First-principles data

When a V_O–H complex near the a-SiO₂/β-Ga₂O₃(2̄01) interface (1.0 Å from interface 1 on the β-Ga₂O₃ side) is calculated with HISS (remark: one site in one model; one charge is only metastable; the passivant doesn't stay bonded at the defect; its depth differs with its charge; the same calculation in HSE06 missed its lab check), the (+1/0) charge transition level above the VBM of β-Ga₂O₃ is 5.70 eV and the (+1/-1) charge transition level above the VBM of β-Ga₂O₃ is 5.38 eV.